Formula	Space group	Case	Method	Remark	Result
(0001) surface of AlN with three fluorine atoms for every four outermost aluminum atoms	-	surface Al atom (bonded to 3 N, and to F of the adsorbate; 1.8 Å below the adsorbate-free surface's top heavy atom) beside intact adsorbed HF, areal coverage of 1.00 per square nanometer	PBEsol ΔSCF on r2SCAN+rVV10 geometries	its lab check passed, but had no case like this; the slab has an unscreened polarization field; partly dissociated, with a bond stretched by over 18%; the slab's own field lowers the top's lines by roughly 0.55 eV against the substrate's; a bond of the surface opens	XPS chemical shift of Al 2p3/2 from the substrate component 0.39 eV
beta-Ga2O3	C2/m	Hf on Ga's site next to Mg on Ga's site, in its lowest form at each charge	DD-r2SCAN	the supercell may bias an open shell's anisotropy; not checked against measurements	change in formation energy per unit tensile biaxial strain in the (001) plane for charge state +1 with the Fermi level at the valence band maximum -191 meV/%; first derivative of the defect formation energy with respect to tensile strain, [100] uniaxial stress, q = +1, Fermi level pinned at the top of the valence band -44 meV/%